We ran HSE06+D3 on LiH3O2 (space group C2/m) and found that its calculated width of the largest electronic gap close to E_F is 6.853 eV and its calculated energy gap between occupied and unoccupied states is 6.853 eV.
When neutral V_Mg in LiMgFeO3 (space group C2) (36-atom supercell) is calculated with LC-ωPBE, the calculated width of the largest electronic gap close to E_F is 6.566 eV, the calculated energy gap between occupied and unoccupied states is 6.566 eV, the cell spin magnetic moment is 2 Bohr magnetons and the max. atomic spin moment m_s is 4.162 Bohr magnetons.
We ran HSE06 on Ti_Mn in Sr2Mn2O5 (space group Pbam) (1/8 substitution) (remark: not the ground state) and found that its calculated width of the largest electronic gap close to E_F is 0.761 eV, its calculated energy gap between occupied and unoccupied states is 0.000 eV, its cell spin magnetic moment is 29 Bohr magnetons and its max. atomic spin moment m_s is 3.990 Bohr magnetons.
When neutral Y_In in a sheet of YInI6 (32-atom supercell) is calculated with HSE06, the calculated width of the largest electronic gap close to E_F is 2.838 eV and the calculated energy gap between occupied and unoccupied states is 2.838 eV.